N_O defect in a-In-Zn-O (In/Zn = 1/2), at an O site originally bonded to Zn at 1.95 Å, Zn at 1.98 Å, In at 2.17 Å, In at 2.28 Å; HSE06 (relaxed in HSE06) (remark: a learned potential made the glass; not checked against measurements, and a related check on crystals missed; the RPA puts such levels lower in energy; one site in one model); transition level below conduction band (+1/-1) 0.39 eV
V_O in a-In$_2$O$_3$, 180-atom sample no. 5; HSE06 (relaxed in HSE06) (remark: a learned potential made the glass; not checked against measurements; the RPA puts such levels lower in energy); transition level below conduction band (+2/0, between each charge's most stable site) -0.70 eV
O-site F dopant in a-InGaZnO$_4$ (3 K/ps quench), mean over sites; HSE06 (remark: a learned potential made the glass; not checked against measurements; some sites trap no further electrons; some of its traps are shallow in r2SCAN, and may ionise in a larger cell); transition level below conduction band (+1/-1) -0.72 eV
O vacancy holding two H in amorphous In-Ga-Zn oxide (In:Ga:Zn = 2:1:3), mean over sites; DD-PBE0 (remark: a learned potential made the glass; not checked against measurements); transition level below conduction band (+2/0) -0.39 eV; transition level below conduction band (+2/0, after any downhill hop at each charge) -0.37 eV
Cl_O defect in a-Ga-Zn-O (Ga/Zn = 5/1), at an O site originally bonded to Ga at 1.87 Å, Ga at 1.93 Å, Ga at 1.95 Å; DD-PBE0 (remark: a learned potential made the glass; not checked against measurements; one site in one model; includes a lasting rearrangement of the glass); transition level below conduction band (+1/-1) 0.50 eV
F_O in amorphous In-Ga-Zn-O (In:Ga:Zn = 2:2:1), at an O site originally bonded to In at 2.05 Å, In at 2.13 Å, In at 2.16 Å; HSE06 (relaxed in HSE06) (remark: a learned potential made the glass; not checked against measurements; one site in one model); transition level below conduction band (+1/-1) -0.24 eV
N on O's site in amorphous In-Ga oxide (In:Ga = 1:2), at an O site originally bonded to Ga at 1.79 Å, Ga at 1.83 Å; HSE06 (relaxed in HSE06) (remark: a learned potential made the glass; not checked against measurements, and a related check on crystals missed; the RPA puts such levels lower in energy; one site in one model); transition level below conduction band (+1/-1) 0.93 eV
F on O's site in amorphous Ga-Zn oxide (Ga:Zn = 1:5), at an O site originally bonded to Zn at 1.82 Å, Zn at 2.05 Å, Zn at 2.12 Å, Zn at 2.18 Å; DD-PBE0 (remark: a learned potential made the glass; not checked against measurements; one site in one model); transition level below conduction band (+1/-1) 0.26 eV
oxygen vacancy (V_O) in amorphous indium zinc oxide with In:Zn = 2:1, 168-atom sample no. 1; HSE06 (remark: a learned potential made the glass; not checked against measurements; the RPA puts such levels lower in energy); transition level below conduction band (+2/0, between each charge's most stable site) -0.39 eV
O interstitial in an amorphous In-Zn mixed oxide (In:Zn = 5:1 by moles of metal), at a site where it rests at charge 0 as a peroxide ion, with O bonded to In at 2.24 Å, In at 2.26 Å, In at 2.48 Å, and O bonded to Zn at 1.99 Å, In at 2.16 Å, In at 2.47 Å; HSE06 (remark: a learned potential made the glass; not checked against measurements, and a related check on crystals missed; a single hole may be bound too weakly; one site in one model; a lower form of another sort isn't counted); transition level below conduction band (0/-1) 0.00 eV; transition level below conduction band (-1/-2) 1.12 eV; transition level above valence band (0/-1) 1.89 eV; transition level above valence band (-1/-2) 0.77 eV
oxygen vacancy (V_O) in amorphous gallium zinc oxide with Ga:Zn = 1:2, 156-atom sample no. 1; HSE06 (remark: a learned potential made the glass; not checked against measurements; the RPA puts such levels lower in energy); transition level below conduction band (+2/0, between each charge's most stable site) 0.12 eV
oxygen vacancy (V_O) in amorphous indium gallium oxide with In:Ga = 1:1, 180-atom sample no. 3; DD-PBE0 (remark: a learned potential made the glass; not checked against measurements; corrected for the glass's own relaxation); transition level below conduction band (+2/0, between each charge's most stable site) 0.01 eV
an O vacancy in amorphous In-Ga-Zn oxide (In:Ga:Zn = 4:2:3), mean over 4 sites with 1 In + 1 Ga + 1 Zn around the O site; HSE06 (remark: a learned potential made the glass; not checked against measurements; the RPA puts such levels lower in energy; leaves out sites that trap nothing; some of its traps are shallow in r2SCAN, and may ionise in a larger cell); transition level below conduction band (+2/0, after any downhill hop at each charge) -0.27 eV
hydrogen interstitial (H_i) in a-In-Ga-Zn-O with In:Ga:Zn = 2:1:1, 171-atom sample no. 2; HSE06 (relaxed in HSE06) (remark: a learned potential made the glass; not checked against measurements; the RPA puts such levels lower in energy); transition level below conduction band (+1/-1, between each charge's most stable site, counting only the hydride at -1) -0.86 eV; transition level below conduction band (+1/-1, between each charge's most stable site) -0.40 eV
Cl_O in amorphous In-Ga-Zn-O (In:Ga:Zn = 1:2:1), at an O site originally bonded to Ga at 1.84 Å, Zn at 1.88 Å, Ga at 1.88 Å; r2SCAN (remark: a learned potential made the glass; not checked against measurements; one site in one model; may include the glass's own relaxation; in a larger cell the conduction band may take its electrons; the ion has left its site, so it's more like an interstitial near a neutral vacancy; includes a lasting rearrangement of the glass); transition level below conduction band (+1/-1) -1.03 eV
self-trapped holes (a peroxide at charge +2) in amorphous In-Ga-Zn oxide (In:Ga:Zn = 2:1:2), on atoms within a few Å of an O site at the top of the valence band, originally bonded to Zn at 1.97 Å, Zn at 2.01 Å, In at 2.12 Å, In at 2.15 Å; HSE06 (remark: a learned potential made the glass; not checked against measurements, and a related check on crystals missed; one site in one model); transition level below conduction band (+2/0) 1.82 eV; transition level above valence band (+2/0) 0.49 eV